DFT results

crystal, space group, functional, remark, result
Cu1 O8 P2 Sr1 Zn1, P-1, r²SCAN+U, -, mean Bader charge (Sr) 1.71 e; mean Bader charge (Cu) 1.30 e; mean Bader charge (Zn) 1.42 e; mean Bader charge (P) 3.87 e; mean Bader charge (O) -1.52 e
Li5 O5 Pa1, C2/m, r²SCAN shifted to the HSE06 gap with spin–orbit coupling, -, refractive index at 589 nm (at 15° from c) 1.79; refractive index at 589 nm (along b) 1.80; refractive index at 589 nm (at 36° from a) 1.83
In1 Pt1 Sr1, P2₁/m, r2SCAN, -, mean Bader basin volume (Sr) 18.8 Å³; mean Bader basin volume (Pt) 31.5 Å³; mean Bader basin volume (In) 23.2 Å³
C₁₂H₁₀N₂O₃, P-1, r²SCAN+rVV10, -, mean Bader charge (C) 0.20 e; mean Bader charge (H) 0.07 e; mean Bader charge (O) -0.72 e; mean Bader charge (N) -0.48 e
C₁₃H₁₇N₃OS, P-1, HSE06, -, calculated band gap 4.20 eV
Cu6 Ge1 Pd2, C2/m, r2SCAN, -, absorption of a small sphere in water (400 to 700 nm) 19 μm²/μm³; absorption of a small sphere in water (700 to 1350 nm) 4.4 μm²/μm³
NaNdFeWO6, P21, r²SCAN+U shifted to the HSE06 gap, -, refractive index at long wavelengths 2.18; electronic permittivity 4.76; refractive index at 589 nm 2.30; birefringence at long wavelengths 0.105; birefringence at 589 nm 0.180; onset of direct absorption at 1 per μm 2.52 eV
Fe1 Rh2 Ru1, I4/mmm, r2SCAN, -, states at the Fermi level 0.93 per eV per atom
Cl6 Cs2 Cu2 Mn1, C2/m, r²SCAN+U+rVV10, -, largest spin moment within a sphere 4.47 μB
Sr2Zn2Sn3, Cmcm, r2SCAN, -, nearest neighbours (Zn–Zn) 2.65 Å; nearest neighbours (Zn–Sn) 2.73 Å; nearest neighbours (Sr–Zn) 3.30 Å; nearest neighbours (Sr–Sn) 3.40 Å
Br3 Rb1 V1, P6₃cm, r²SCAN+U+rVV10, -, mean field temperature 383 K; Curie Weiss temperature -402 K
Nb1 Ti2 Y1, P4/mmm, r2SCAN, -, mean interband ε2 from 800 to 2500 nm 43
C2H5FeN2O2S, P21/c, r²SCAN+rVV10, -, electron effective mass 29.00 m_e
Mg2 Rh3 Sc1, P-3m1, r2SCAN, -, mean Bader basin volume (Sc) 9.8 Å³; mean Bader basin volume (Mg) 5.2 Å³; mean Bader basin volume (Rh) 23.8 Å³
Br8 K3 Mn1 Tl3, R-3m, r²SCAN+U+rVV10, -, magnetic moment 0.33 μB/atom
AuZnIn2, Amm2, r2SCAN, -, interband ε2 (0.5 eV) 67; interband ε2 (0.75 eV) 55; interband ε2 (1 eV) 51; interband ε2 (1.25 eV) 50; interband ε2 (1.5 eV) 38; interband ε2 (2 eV) 21
Fe1 Ir2 O12 Sr6, C2/m, r²SCAN+U, -, site moments (Fe) 3.92 μB; site moments (Ir) 0.71 μB
Ag1 Sc1 Zr1, C2/m, r2SCAN, -, formation energy -0.12 eV/atom
Mn1 Pd2 Zn1, I4/mmm, r2SCAN, -, interband ε2 (0.5 eV) 26; interband ε2 (0.75 eV) 51; interband ε2 (1 eV) 44; interband ε2 (1.25 eV) 43; interband ε2 (1.5 eV) 41; interband ε2 (2 eV) 28
Al1 Bi1 Cu2 S4, I-42m, r2SCAN, -, "electrons per atom (filled shells, Bi 6s) 2.0; band centre from the valence band top (filled shells, Bi 6s) -10.84 eV; electrons per atom (filled shells, Bi 6p) 2.2; electrons per atom (filled shells, Cu 3d) 9.8; band centre from the valence band top (filled shells, Cu 3d) -1.65 eV; electrons per atom (filled shells, Al 3p) 1.6"
Ca3 Cl8 Ni1, R-3m, r²SCAN+U+rVV10, -, electron density of states mass 6.0 m_e; effective density of conduction states at 300 K 3.7e+20 per cm³; distance to the next conduction band of its spin 0.01 eV; hole mass 2.9 m_e; hole density of states mass 4.3 m_e; effective density of valence states at 300 K 2.2e+20 per cm³
Ce2 Li3 Na1 Se6, C2/m, HSE06, -, calculated band gap 1.44 eV
Cl8 K1 Ta1 Tl2, P-1, r²SCAN+rVV10, -, nearest neighbours (Ta–Cl) 2.33 Å; nearest neighbours (Tl–Cl) 2.84 Å; nearest neighbours (K–Cl) 3.00 Å
Ni5 Zn1, Cmmm, r2SCAN, -, field gradient Vzz (Zn) -0.03 ×10²¹ V/m²
O1 Pu1 Sn1, P4/nmm, r2SCAN, -, magnetic moment 1.64 μB/atom
Cu1 Pd4 Sc5, P4/mmm, r2SCAN, -, mean Bader basin volume (Sc) 11.0 Å³; mean Bader basin volume (Pd) 24.9 Å³; mean Bader basin volume (Cu) 22.2 Å³
Cs2TiBr4F2, C2/m, r²SCAN+rVV10, -, hole mass (along b) 1.0 m_e; hole mass (at 7° from a) 4.0 m_e; hole mass (at 7° from the normal to the ab plane) 13 m_e
Cr1 Pd4 V1, P4/mmm, r2SCAN, -, field gradient Vzz (V) 1.80 ×10²¹ V/m²; field gradient's asymmetry (V) 0.00; quadrupole coupling size (V) 2.26 MHz; highest NQR line (V) 0.484 MHz; field gradient Vzz (Cr) 0.01 ×10²¹ V/m²
As1 Ba1 Bi1 O5, C2/m, r2SCAN, elastically unstable, elastic constant (C46) 7.0 GPa
Co2 In1 Sb1 Ta2, I-42d, HSE06, -, calculated least direct gap 1.18 eV; calculated band gap with spin-orbit coupling 1.11 eV; calculated least direct gap with spin-orbit coupling 1.11 eV
Ba2Pt4ZnAs3, P-4m2, r2SCAN, -, absorption of a small sphere in water (400 to 700 nm) 20 μm²/μm³; absorption of a small sphere in water (700 to 1350 nm) 7.9 μm²/μm³
Ga1 In1 N1 Sr2, P2₁/m, r²SCAN+rVV10, -, mean Bader basin volume (Sr) 20.6 Å³; mean Bader basin volume (In) 42.7 Å³; mean Bader basin volume (Ga) 24.5 Å³; mean Bader basin volume (N) 19.7 Å³